MgPSe3(0001) covered by YB6(111) by r2SCAN+rVV10 (remark: this method failed a lab check: work of separation) => work of separation (WoS) 0.29 J m⁻²
Fd-3m TiW(110) [bcc (110)] on Pm-3m TiRe(110) by r2SCAN+rVV10 => work of separation (WoS) 6.18 J m⁻², minimum atom–atom distance between film and substrate 2.59 Å, work function of TiW minus that of TiRe -0.10 eV
ThOSe(001) covered by trigonal Pr2O3(0001) by r2SCAN+rVV10 => work of separation (WoS) 0.39 J m⁻², minimum atom–atom distance between film and substrate 3.10 Å, interface dipole barrier -0.19 eV
NbPd3(001) covered by CoGa3(001) by r2SCAN+rVV10 => work of separation (WoS) 4.05 J m⁻², minimum atom–atom distance between film and substrate 2.39 Å, work function of CoGa3 minus that of NbPd3 -0.10 eV
MnAs(10-11) covered by Mo2C(010) by r2SCAN+rVV10 => work of separation (WoS) 3.40 J m⁻², minimum atom–atom distance between film and substrate 1.92 Å, work function of Mo2C minus that of MnAs 0.76 eV
AlInAs2(100) [zincblende (110)] covered by ZnCN2(110) by r2SCAN+rVV10 => work of separation (WoS) 0.91 J m⁻², minimum atom–atom distance between film and substrate 1.95 Å, interface dipole barrier 0.16 eV
Sc3InN(100) covered by Al(100) by r2SCAN+rVV10 => work of separation (WoS) 2.28 J m⁻², minimum atom–atom distance between film and substrate 2.05 Å, work function of Al minus that of Sc3InN 0.99 eV
ScPdSb(100) covered by BaHfN2(001) by r2SCAN+rVV10 => work of separation (WoS) 0.80 J m⁻², minimum atom–atom distance between film and substrate 2.12 Å, interface dipole barrier -2.02 eV